First-principles data

Formula, Space group, System, Functional, Remark, Result
RbK₂P, Fm3̄m, "S-on-P substitution (S_P), substituted fraction x = 1/8", r²SCAN, "doubtful: the moment doesn't fit the electron count, so bands are partly filled on this k-mesh", net spin magnetic moment per cell 0.750 Bohr magnetons; largest local magnetic moment (spin contribution) 0.021 Bohr magnetons
MgLaCdIn, F-43m, -, r²SCAN, -, average volume per atom 26.1 Å³/atom
K2HOBr, P21/m, "(010) surface, 8.4 Å film", HISS, -, calculated energy band gap 5.56 eV
MgZnHfO₄, Imma, "neutral Mg-on-Hf antisite defect (Mg_Hf), calculated in a cell of 28 atoms", HSE06, -, calculated widest band gap in the vicinity of the Fermi level 4.099 eV; calculated energy gap between occupied and unoccupied states 0.000 eV; net spin magnetic moment per cell 2 Bohr magnetons; largest local magnetic moment (spin contribution) 0.490 Bohr magnetons